With DFT (r2SCAN), we obtain for ScTi6Mn8AlH2 in P4/mmm a mass per unit volume of 5.39 g cm⁻³, an atomisation energy per atom of 3.87 eV atom⁻¹ and a density of states at the Fermi level of 0.81 per eV per atom.
Calculations on orthorhombic Sr$_{2}$In$_{3}$N$_{2}$ in #63 with DFT (r2SCAN) yield a mass per unit volume of 6.21 g cm⁻³, an atomisation energy per atom of 3.39 eV atom⁻¹ and a density of states at the Fermi level of 0.178 per eV per atom.
With r2SCAN+rVV10, we obtain for monoclinic La$_{2}$VTe$_{4}$ in #11 a mass per unit volume of 6.43 g cm⁻³, a signed distance to the hull of all other phases (positive above) of 38 meV atom⁻¹, an atomisation energy per atom of 4.83 eV atom⁻¹ and a density of states at the Fermi level of 0.05 per eV per atom.
Calculations on tetragonal Y$_{2}$NbPd$_{9}$ in #123 with DFT (r2SCAN) yield a mass per unit volume of 10.31 g cm⁻³, a signed distance to the hull of all other phases (positive above) of -10 meV atom⁻¹, an atomisation energy per atom of 5.04 eV atom⁻¹ and a density of states at the Fermi level of 0.14 per eV per atom.
Calculations on cubic ordered V$_{3}$In$_{0.5}$Ga$_{0.5}$ in #200 with DFT (r2SCAN) yield a mass per unit volume of 6.79 g cm⁻³, a signed distance to the hull of all other phases (positive above) of 65 meV atom⁻¹, an atomisation energy per atom of 4.26 eV atom⁻¹ and a density of states at the Fermi level of 0.66 per eV per atom.
Calculations on monoclinic Cs$_{2}$ErGaBr$_{6}$ in #14 with r2SCAN+rVV10 yield a mass per unit volume of 4.44 g cm⁻³ and a signed distance to the hull of all other phases (positive above) of 53 meV atom⁻¹.
With DFT (r2SCAN), we obtain for tetragonal YPaO$_{4}$ in #141 a mass per unit volume of 8.26 g cm⁻³, a signed distance to the hull of all other phases (positive above) of -156 meV atom⁻¹ and an atomisation energy per atom of 7.66 eV atom⁻¹.
Calculations on tetragonal CoVWN$_{4}$ in #82 with DFT (r2SCAN) yield a mass per unit volume of 6.38 g cm⁻³, a signed distance to the hull of all other phases (positive above) of 215 meV atom⁻¹, an atomisation energy per atom of 5.59 eV atom⁻¹ and a density of states at the Fermi level of 0.32 per eV per atom.
With DFT (r2SCAN), we obtain for BaZrNbSe5 in P-1 a mass per unit volume of 5.08 g cm⁻³, a signed distance to the hull of all other phases (positive above) of 31 meV atom⁻¹ and an atomisation energy per atom of 4.91 eV atom⁻¹.
With DFT (r2SCAN), we obtain for tetragonal Ba$_{3}$Fe$_{4}$Pd$_{2}$As$_{6}$ in #139 a mass per unit volume of 6.55 g cm⁻³, a signed distance to the hull of all other phases (positive above) of 38 meV atom⁻¹, an atomisation energy per atom of 4.05 eV atom⁻¹ and a density of states at the Fermi level of 0.38 per eV per atom.
As measured, Fe2O(PO4) (Pnma) has a density of 4.18 g/cm³ (single crystal, direct density measurement). With r2SCAN+U, we obtain for orthorhombic Fe$_{2}$O(PO$_{4}$) in #62 a mass per unit volume of 4.13 g cm⁻³ and a signed distance to the hull of all other phases (positive above) of 1 meV atom⁻¹.
With r2SCAN+rVV10, we obtain for monoclinic AgGeSb$_{2}$ in #6 a mass per unit volume of 7.00 g cm⁻³, a signed distance to the hull of all other phases (positive above) of 62 meV atom⁻¹, an atomisation energy per atom of 3.14 eV atom⁻¹ and a density of states at the Fermi level of 0.16 per eV per atom.
With DFT (r2SCAN), we obtain for MgWRh2 in P4/mmm a mass per unit volume of 11.65 g cm⁻³, a signed distance to the hull of all other phases (positive above) of 51 meV atom⁻¹, an atomisation energy per atom of 5.47 eV atom⁻¹ and a density of states at the Fermi level of 0.55 per eV per atom.
Calculations on orthorhombic Sr$_{2}$NiGa$_{5}$Si in #28 with DFT (r2SCAN) yield a mass per unit volume of 5.39 g cm⁻³, a signed distance to the hull of all other phases (positive above) of 39 meV atom⁻¹, an atomisation energy per atom of 3.51 eV atom⁻¹ and a density of states at the Fermi level of 0.33 per eV per atom.
Calculations on tetragonal Ti$_{4}$MoNi$_{3}$ in #123 with DFT (r2SCAN) yield a mass per unit volume of 6.91 g cm⁻³, a signed distance to the hull of all other phases (positive above) of 20 meV atom⁻¹, an atomisation energy per atom of 5.11 eV atom⁻¹ and a density of states at the Fermi level of 0.93 per eV per atom.
Calculations on trigonal Al$_{3}$SbO$_{6}$ in #147 with r2SCAN+rVV10 yield a mass per unit volume of 4.45 g cm⁻³, a signed distance to the hull of all other phases (positive above) of 15 meV atom⁻¹ and an atomisation energy per atom of 5.99 eV atom⁻¹.